Calculations on NiTe2Se2 (space group C2/m) with r²SCAN+rVV10 yield a magnetization of 0.023 T and a Fermi-level spin polarization of 35 %.